Computed values

diffusion of the Si self-interstitial along the (011) twin boundary in C54 TiSi2, with a the shortest axis and c the longest
functional: DFT (PBEsol)
remark: not checked against measurements
segregation energy from the same defect in bulk TiSi2 (negative if bound): -1.41 eV